(101) surface of α-cristobalite SiO2 with a single-silanol density of 4.9 nm⁻², etch step (*CH2)2(*O)SiF + HF(g) + NH3(g) → (*CH2)2SiF2 + *OH + NH3(g) (HF breaking the Si-O back bond, with NH3 as the proton's relay; CH2 in place of two of the site's O neighbours), simulation cell of 1.63 nm² | transition-state theory on rev-vdW-DF2//r²SCAN+rVV10 (remark: r2SCAN+rVV10 missed its lab check on barriers) | log10 of the rate constant in s⁻¹ for reaction from the adsorbed state at 25 °C -19.0 | log10 of the rate constant in s⁻¹ for reaction from the adsorbed state at 250 °C -6.4 | log10 of the rate constant in s⁻¹ for reaction from the adsorbed state at 600 °C 0.3
monoclinic zirconia, vanadium at an interstitial site, at the lowest point of the migration energy curve | DD-r²SCAN (remark: a rival form or path lies close; not checked against measurements) | ΔV_rel (q = +2, EF = EV) 6.4 Å^3 | relaxation volume in charge state +2 with the Fermi level at the conduction band minimum 7.0 Å^3
bare Au(111), ordered monolayer of the phosphonic acid C12H24F3O3P (R-PO(OH)2 → RPO3H* + ½ H2, R = 12,12,12-trifluorododecyl), 4.58 molecules per nm², 1 per cell | optB88-vdW on rev-vdW-DF2 geometries (remark: this kind of calculation missed its lab check; such changes were mostly too negative; noisy by about 0.05 eV; without the herringbone reconstruction) | WF shift vs. uncoated substrate 0.36 eV
bare α-Al2O3(0001), O atom (bonded to W, and to Al of the surface) of intact adsorbed WOCl4, coverage 0.73 per nm² | r²SCAN ΔSCF on r²SCAN+rVV10 geometries (remark: its lab check passed, but had no case like this; partly dissociated, with a bond stretched by over 18%; at best metastable, as a reacted form is lower; a bond of the surface opens) | initial-state contribution to the O 1s core-level shift relative to the substrate peak 3.17 eV
amorphous In-Ga-Zn oxide (In:Ga:Zn = 2:1:3), Zn atom (bonded to 4 O at 1.87 to 2.04 Å) (the lower in coupling of 2 such), defect-free, quenched sample 7 | DFT (r2SCAN) (remark: such values missed their lab check; a learned potential made the glass) | electric quadrupole interaction constant C_Q(⁶⁷Zn) -26.9 MHz | quadrupolar asymmetry parameter ηQ 0.67
amorphous In-Zn oxide (In:Zn = 2:1), In atom (bonded to 5 O; 3.99 Å from the defect) at interstitial H (charge +1; as a hydroxyl; nearest metals Zn at 2.4 Å, In at 2.5 Å, In at 2.6 Å, In at 2.7 Å and Zn at 2.8 Å) | HSE06 on r²SCAN geometries (remark: such values missed their lab check, which had only other elements; a learned potential made the glass; the sign means little, as η is near 1) | nuclear quadrupole interaction constant C_Q(¹¹⁵In) 160 MHz
clean Co(0001), C atom (bonded to H and 2 C, and to 3 Co of the surface; one of 2 alike) of intact adsorbed Mo(C6H6)2, 1.19 nm⁻² coverage | r²SCAN+rVV10 (remark: partly dissociated, with a bond stretched by over 18%) | r(C-H) 1.10 Å | smallest bond length d(C–C) 1.45 Å | length of the longest carbon–carbon bond 1.46 Å | shortest C–Co_surf bond distance 2.28 Å | longest C–Co(surf) bond length 2.32 Å | z − z(top heavy atom of the adsorbate-free surface) 1.9 Å
first intermediate in the aqueous cleavage of the Si-Si bond of SiF3-SiH2PH2 (a cluster model of phosphorus-doped silicon) by HF2⁻, 3 further explicit waters, etchant at 1 mol/L, associative path; at this point: adduct | ωB97M-V/SMD//B3LYP-D4 | Wiberg bond order between the central Si and the leaving Si 0.87 | IAO partial charge of the central Si 1.69 e | intrinsic atomic orbital (IAO) charge of the departing silicon 0.27 e
amorphous InGaZnO_x (In/Ga/Zn molar ratio 1/3/2), H atom (of a hydroxyl; nearest O at 0.983 and 1.94 Å; its O has Ga at 2.05 Å (which has 3 O), Zn at 2.11 Å (4 O), In at 2.34 Å (6 O)) at interstitial H (charge -1; as a hydroxyl; nearest metals Ga at 2.3 Å, Zn at 2.4 Å, Zn at 2.7 Å, In at 2.8 Å and Ga at 2.8 Å) | HSE06 on r²SCAN geometries (remark: such values missed their lab check, which had only other elements; a learned potential made the glass; metals trap two of the electrons, and in HSE06 such forms are almost never as stable as charge +1; includes a lasting rearrangement of the glass) | C_Q (e²qQ/h) of ²H 0.242 MHz | quadrupolar asymmetry parameter ηQ 0.07
a shorted capacitor of polar (Pca21) Hf0.5Zr0.5O2 (001) between Ti-ended TiN(111) electrodes, 8 cation planes thick, ordered alloy, rock-salt TiN strained to fit the film, abrupt single-domain model, polarization counted from cubic fluorite, with 1/6 O removed for each outermost cation at its top interface, polarized away from the top interface | PBEsol on r²SCAN+rVV10 geometries (remark: not checked against measurements; the film became distorted at an interface) | E⊥ in the film (normal to the film plane, negative if opposing P) -2.6 MV/cm
Si/Ce co-doped tetragonal Hf0.5Zr0.5O2 (P42/nmc) with 3.12% Si and 3.12% Ce on the cation sites, stress-free, Hf15Zr15SiCeO64 SQS supercell, one configuration | DFT (LDA) (remark: not checked against measurements; the tetragonal cell is distorted, and is tetragonal only on average) | minimum pseudocubic lattice parameter 5.028 Å | bpc (apc ≤ bpc ≤ cpc) 5.031 Å | longest edge of the pseudocubic cell 5.141 Å
transition state of the gas-phase protolysis TaH3Cp2 + N2H4 → TaH2(NH2NH)Cp2 + H2, S = 0 pathway | ωB97X-D3(BJ) | unsigned imaginary frequency νi 284 1/cm | Hirshfeld charge of the first reactant fragment -0.14 e
tetragonal (P42/nmc) phase of ZrO2 doped with Mg on 6.25% of cation sites, with 3.12% of the O sites vacant for charge compensation, εxx = εyy = -2% referred to the polar phase's (001) plane, this phase's own lowest-energy orientation, one SQS realization, Zr30Mg2O62 | DFT-PBEsol (remark: the same calculation in r2SCAN+rVV10 missed its lab check) | relative energy ΔE (vs. monoclinic film) 13.3 meV per formula unit
amorphous phase of Co50W50, melt-quenched, ferromagnetic initial moments | DFT-PBEsol (remark: a learned potential made the glass) | characteristic distance from Co to its nearest Co neighbour 2.35 Å | typical separation between each Co atom and its closest W atom 2.42 Å | characteristic distance from W to its nearest W neighbour 2.63 Å
calcium interstitial in amorphous LaAlO3, charge state q = +2, electron chemical potential at midgap, average over the cells' most stable sites | r²SCAN+rVV10 on r²SCAN geometries (remark: not checked against measurements; a learned potential made the glass) | E_sol vs. bulk Ca -3.49 eV | dissolution energy with respect to a free Ca atom -5.73 eV
clean W(110), band of the antisymmetric W-C stretch of C bonded to O and three W (mixed with the symmetric W-O stretch of O bonded to C and two W; the higher in wavenumber of 2 such; one mode per cell) at the reacting site after the step Mo(CO)6 → Mo(CO)5* + CO*, in-plane cell area of 1.1 nm² | r²SCAN+rVV10 (remark: such values missed their lab check in r2SCAN+rVV10; the product may have lower forms) | harmonic wavenumber 426 1/cm
[Ag(C2H2N3)2]⁻(aq), linear, singlet, ligand bound by 2 ring N; ligand, in any protonation state: 1,2,4-triazole | ωB97M-V/SMD//B3LYP-D4 with 12 explicit outer waters | total intrinsic atomic orbital (IAO) charge on the outer waters -0.46 e
hexagonal lanthanum oxide (P-3m1, #164), O vacancy defect adjacent to an Al-on-La substitution, charge +1, spin 1/2, on the O site with 6 La at a mean 2.73 Å, about Cs symmetry, nucleus: La with 6 O at 2.34 to 2.77 Å, 3.89 Å from the atom with the most spin, mean of 2 alike | hybrid DFT (HSE06) (remark: the isotropic part lacks core polarization) | isotropic HFCC for lanthanum-139 190 MHz | anisotropic HF constant b of ¹³⁹La (defined by A∥ = a + 2b) 24.1 MHz
a-InGaO (In:Ga = 1:2), O atom (neighbours Ga at 1.95 Å (which has 5 O), In at 2.10 Å (6 O), In at 2.11 Å (6 O); 3.62 Å from the defect) at an O vacancy (charge 0; the missing O was bonded to 2 In and 1 Ga; nearest metals Ga at 1.6 Å, In at 1.9 Å, In at 2.4 Å, Ga at 3.0 Å and Ga at 3.4 Å) | r²SCAN with half a core hole (remark: such values missed their lab check; a learned potential made the glass) | O K-edge NEXAFS onset shift referenced to the same atom without the defect 0.25 eV | O K-edge XAS centroid shift vs. the same atom in the defect-free structure 0.32 eV
Si(111) surface covered with adsorbed hydrogen, neutral Te atom on Si's site, A = 1.15 nm² per surface cell | RPBE//r²SCAN+rVV10 (remark: r2SCAN+rVV10 missed its lab check; includes a rearrangement of the surface) | segregation energy from the eighth atomic layer to the second atomic layer (negative if favourable) -0.62 eV | energy of the substituent in layer 3 relative to layer 8 (negative if favourable) -0.27 eV
magnesium oxide (Fm-3m, #225), Mg vacancy defect adjacent to a Sc-on-Mg substitution, +2 charge state, S = 3/2, near-C2v symmetry | hybrid DFT (HSE06) | sum of Mg atomic spin populations -0.06 electrons | sum of O atomic spin populations 3.06 electrons | sum of Sc atomic spin populations 0.00 electrons
perovskite PbTiO3 with 6 Ti replaced by Zr in a supercell of 8 formula units, SQS (one configuration), zero-stress relaxation, monoclinic Cc, pseudocubic a ≤ b ≤ c, single domain at 0 K, constant strain (clamped) | DFT-PBEsol (remark: not checked against measurements; the cell is polar, so this may be a frozen ferroelectric's response) | b-axis relative permittivity between −1 and +1 MV/cm 109 | polarisation response to a 1 MV/cm field along b, in the less polarisable sense 7.50 μC/cm² | stored energy density ∫E dP from 0 to 1 MV/cm along b, on the stiffer side of the P–E curve 3.55 J/cm³ | induced polarization along b at 1 MV/cm for the field polarity with the larger response 11.69 μC/cm² | Wst (1 MV/cm, E ∥ b, softer sense) 6.49 J/cm³
wurtzite gallium nitride, Si-on-Ga substitution adjacent to a Mg-on-Ga substitution, charge 0, C1 symmetry, local vibrational mode: the 3rd highest of 9, mainly a stretch of N-Si | RPBE at r²SCAN's lattice (remark: may lie within the host's longitudinal optical band) | harmonic wavenumber 764 1/cm
clean Ta(110), ordered monolayer of the thiol C12H10S (R-SH → RS* + ½ H2, R = biphenyl-4-yl) | optB88-vdW on rev-vdW-DF2 geometries (remark: this kind of calculation missed its lab check; at one density or more, a packing with broken molecules is lower, so the layer may not last) | surface density that minimises the energy per adsorbed molecule (3.72, 4.35 and 5.21 compared) 4.35 molecules/nm²
gallium antimonide (F-43m, #216), Sb PKA, E_PKA = 11.9 eV, one run, T = 0 K, 144 atoms, CN = 4 (Ga), initial velocity along [0.32 -0.48 1], 26° off the PKA→bonded neighbor vector, impact parameter b = 1.2 Å to Ga 2.4 Å ahead | PBEsol on r²SCAN geometries (remark: not checked against measurements) | stored energy of the relaxed damage 3.18 eV
W(NtBu)2(NMe2)2 adsorbed on bare TiN(111), ending in Ti, molecularly adsorbed at 0.68 per nm² | r²SCAN+rVV10 (remark: partly dissociated, with a bond stretched by over 18%; may include a change of the slab's magnetic state; the slab's magnetism is unchecked; the slab's magnetism is probably much exaggerated; at best metastable, as a reacted form is lower in r2SCAN+rVV10) | largest Δr(C–H) upon adsorption 0.038 Å
clean Rh(111), ordered monolayer of the alcohol C10H5F17O (R-OH → RO* + ½ H2, R = 1H,1H,2H,2H-perfluorodecyl) | r²SCAN+rVV10 on rev-vdW-DF2 geometries (remark: this kind of calculation missed its lab check) | surface density that minimises the energy per adsorbed molecule (2.3, 2.68 and 3.22 compared) 3.22 molecules/nm²
Ga2O3 in the amorphous phase, O atom (bonded to 3 Ga at 1.83 to 1.90 Å), non-defective cell, melt-quench realization 6 | HSE06 on r²SCAN geometries (remark: such values missed their lab check; a learned potential made the glass) | ¹⁷O NMR quadrupolar coupling parameter C_Q 5.15 MHz
2×1-reconstructed (100) face of silicon with each row consisting of identically oriented NH2–Si–Si–H dimers, those unreacted N-H bonds that were held in place (4 per cell) around the step N-H* + Hf(NEtMe)4 → N-Hf(NEtMe)3* + HNEtMe, in-plane cell area of 1.2 nm² | finite-field PBEsol (remark: not checked against measurements; each bond is taken as a local mode) | ΣI_IR of their stretches (before the step, E ∥ surface normal) 8 km/mol
disilicon dinitride oxide (Cmc21, #36), N-on-O antisite defect, M_tot = 2 μ_B at q = +1, M_tot = 1 μ_B at q = 0, metastable state at q = 0 | hybrid DFT (HSE06) (remark: such energies were too low in their lab check) | Eem for electron capture at q = +1 (vertical, if radiative) 5.28 eV | vertical optical ionization energy, hole to the valence band, initial charge state +1 1.32 eV
Y/W co-substituted Pca2₁ HfO2 (Y on 12.5% of cation sites, W on 6.25% of cation sites), zero external stress, one Hf26Y4W2O64 SQS supercell, one domain, index 1 for the long axis and 3 for the polar axis, pointing along P relative to fluorite | DFT (LDA) (remark: not checked against measurements) | piezoelectric strain constant d33 -3.1 pm/V | piezoelectric strain constant d31 -2.6 pm/V | piezoelectric strain constant d32 -1.9 pm/V | piezoelectric strain constant d15 -2.2 pm/V | piezoelectric strain constant d24 7.9 pm/V | effective d33,f of a film clamped by its substrate, along c -4.57 pm/V
ligand substitution in water ([Bi(C6H4O2)(H2O)3]⁺ + C6H4O2²⁻ ⇄ [Bi(C6H4O2)2(H2O)]⁻ + 2 H2O), ligand, in any protonation state: catecholate | PBE0-D3(BJ)/SMD//B3LYP-D4 with 12 explicit outer waters (remark: the same calculation in ωB97M-V/SMD missed its lab check; the method's mean absolute error on like measurements is 3.3 log units) | log stability constant (log₁₀ K) at 25 °C 14.6